Q: What does r²SCAN give for the Cu atom at the coherent Rh/Ru interface with Rh(111) ∥ Ru(0001) (0.75 nm² of interface per solute atom, supercell with 1:1 surface cells, rotation angle 0°, in-plane strains in Ru of -0.6% and -0.6%) (remark: not checked against measurements; an idealized interface, with no sites tried inside the Ru; the host has moments that may be an artifact; the conductor would break within itself first)?
A: The energy of segregation to the free ruthenium fracture surface from substitutional solution in bulk rhodium (negative when exothermic) is 0.19 eV.

Task: estimate the r²SCAN result for Pd on Ta's site in Ta2C [P-3m1].
Answer: atomic magnetic moment of palladium 0 μB, trace of the relaxation volume tensor -1.5 Å3, minimum Pd-C distance 2.32 Å and minimum Pd-Ta distance 2.93 Å